First-principles data

* trigonal Se (space group P3121), +1.5% shear strain between [11-20] and [0001]: HSE06+BSE median ħω of optical transitions 3.651 eV
* LuAsSb (space group P4/nmm): HSE12s+SOC (remark: doubtful) mean density of states in a window of roughly ±0.2 eV centred on EF 0.549 states/eV per atom
* AuBr3 (space group P21/c, no. 14): HSE06+D3(BJ) electron band mass 1.11 m0
* PuSe (space group Pm-3m, no. 221): HSE06 mean density of states in a window of roughly ±0.2 eV centred on EF 0.424 states/eV per atom, degree of spin polarisation around EF 100 %, maximum site-projected spin moment 5.472 μB
* TaCoSi (space group Pnma): HSE06 theoretical electronic band gap 0.00 eV
* Ag3Cu (space group Pmmn, no. 59): EAM (force field) (remark: without LO-TO splitting) highest Γ-point phonon frequency 181 1/cm
* hexagonal GaTe, at 6 GPa: r2SCAN+D3(BJ) cell parameter a 3.922 angstrom, cell parameter along the c axis 15.79 angstrom, crystal density 6.231 g cm⁻³, nearest-neighbor distance averaged over all atoms 2.480 angstrom, smallest first-neighbour distance of tellurium 2.600 angstrom, longest Te bond length in the first coordination shell 2.600 angstrom [measured: GaTe (hexagonal, layered, P63/mmc) at ambient pressure: a = 4.02, c = 16.71 Å; GaTe (monoclinic, C2/m) at ambient pressure: density = 5.44 g/cm³]
* Mg2ZrTiO6 (space group R3, no. 146): HSE06 theoretical electronic band gap 5.16 eV